Simulation summary

A vacancy on the oxygen sublattice adjacent to a vacancy on the oxygen sublattice in B1 magnesium oxide (charge +1, spin 1/2, about D2h symmetry, nucleus: Mg with 4 O at 2.05 to 2.11 Å, 3.03 Å from the atom with the most spin, mean of 2 alike) was studied in PBEsol on HSE06 geometries, where its quadrupole coupling eQVzz/h of ²⁵Mg equals 3.85 MHz and its net spin on the atom (in its Voronoi cell) equals 0.075 electrons.
A vacancy on the oxygen sublattice adjacent to aluminum-site magnesium in α-alumina in R-3c (charge 0, spin 1/2, about C1 symmetry, nucleus: Mg with 5 O at 1.94 to 2.08 Å, part of the defect, 3.28 Å from the atom with the most spin) was studied in PBEsol on HSE06 geometries, where its quadrupole coupling eQVzz/h of ²⁵Mg equals 12.6 MHz and its net spin on the atom (in its Voronoi cell) equals 0.170 electrons.
A vacancy on the carbon sublattice adjacent to silicon-site magnesium in 4H-silicon carbide (4H polytype, charge +1, spin 1/2, on the hexagonal site of Si and the quasi-cubic site of C, about C1 symmetry, nucleus: Mg with 3 C at 2.08 to 2.21 Å, part of the defect, 2.21 Å from the atom with the most spin) was studied in r2SCAN on HSE06 geometries, where its quadrupole coupling eQVzz/h of ²⁵Mg equals -17.8 MHz and its net spin on the atom (in its Voronoi cell) equals 0.053 electrons.
Silicon-site magnesium in α-quartz silica (charge -1, spin 1/2, about C1 symmetry, nucleus: Mg with 4 O at 1.84 to 2.01 Å, part of the defect, 2.01 Å from the atom with the most spin) was studied in DD-PBE0 on HSE06 geometries (remark: HSE06, which gave the structure, may spread the hole too far), where its quadrupole coupling eQVzz/h of ²⁵Mg equals 19.5 MHz and its net spin on the atom (in its Voronoi cell) equals -0.005 electrons.
Within PBEsol on HSE06 geometries, a vacancy on the zinc sublattice adjacent to zinc-site magnesium in wurtzite zinc oxide (charge +1, spin 3/2, about Cs symmetry, nucleus: Mg with 4 O at 1.92 to 1.98 Å, part of the defect, 4.74 Å from the atom with the most spin) is found to have a quadrupole coupling eQVzz/h of ²⁵Mg of -4.17 MHz and a net spin on the atom (in its Voronoi cell) of 0.000 electrons.
A vacancy on the gallium sublattice adjacent to gallium-site magnesium in wurtzite gallium nitride (charge -1, spin 3/2, about C1 symmetry, nucleus: Mg with 4 N at 2.01 to 2.06 Å, part of the defect, 2.01 Å from the atom with the most spin) was studied in PBEsol on HSE06 geometries, where its quadrupole coupling eQVzz/h of ²⁵Mg equals 4.63 MHz and its net spin on the atom (in its Voronoi cell) equals 0.003 electrons.
Within r2SCAN on HSE06 geometries, silicon-site magnesium in β-silicon nitride in P6$_3$/m (charge -1, spin 1/2, about Cs symmetry, nucleus: Mg with 4 N at 1.93 to 2.01 Å, part of the defect, 2.01 Å from the atom with the most spin) is found to have a quadrupole coupling eQVzz/h of ²⁵Mg of 8.30 MHz and a net spin on the atom (in its Voronoi cell) of -0.002 electrons.
Tin-site magnesium in cassiterite (tin dioxide) (charge -1, spin 1/2, about Cs symmetry, nucleus: Mg with 6 O at 2.02 to 2.20 Å, part of the defect, 2.2 Å from the atom with the most spin) was studied in PBEsol on HSE06 geometries, where its quadrupole coupling eQVzz/h of ²⁵Mg equals 3.86 MHz and its net spin on the atom (in its Voronoi cell) equals -0.004 electrons.
Zinc on the gallium site adjacent to zinc-site magnesium in IGZO in P2/m (Ga and Zn ordered in rows, charge 0, spin 1/2, about C1 symmetry, nucleus: Mg with 5 O at 1.96 to 2.10 Å, part of the defect, 2.04 Å from the atom with the most spin) was studied in HSE06, where its quadrupole coupling eQVzz/h of ²⁵Mg equals 8.91 MHz, its field-gradient asymmetry η equals 0.37, its net spin on the atom (in its Voronoi cell) equals -0.006 electrons, its net s spin on the atom (in its PAW sphere) equals -0.001 electrons, its net p spin on the atom (in its PAW sphere) equals -0.002 electrons and its net d spin on the atom (in its PAW sphere) equals -0.001 electrons.
Within r2SCAN on HSE06 geometries, Mg on Hf's site next to N on O's site in monoclinic HfO2 in P21/c (charge +2, spin 1/2, on the O site with 3 Hf at a mean 2.08 Å, about C1 symmetry, nucleus: Mg with 4 O at 1.93 to 2.02 Å and 1 N at 2.03 Å, part of the defect, 2.03 Å from the atom with the most spin) is found to have a quadrupole coupling eQVzz/h of ²⁵Mg of 13.6 MHz and a net spin on the atom (in its Voronoi cell) of 0.023 electrons.
A vacancy on the indium sublattice adjacent to indium-site magnesium in c-indium oxide (charge 0, spin 1, on the In site with 6 O at a mean 2.18 Å and the In site with 6 O at a mean 2.19 Å, about C1 symmetry, nucleus: Mg with 5 O at 2.00 to 2.16 Å, part of the defect, 2.84 Å from the atom with the most spin) was studied in r2SCAN on HSE06 geometries, where its quadrupole coupling eQVzz/h of ²⁵Mg equals 8.60 MHz and its net spin on the atom (in its Voronoi cell) equals 0.002 electrons.